Computed values

* Cd3S2Se (space group I-4m2): r2SCAN theoretical widest gap near the Fermi level 1.314 eV, theoretical gap between filled and empty levels 1.314 eV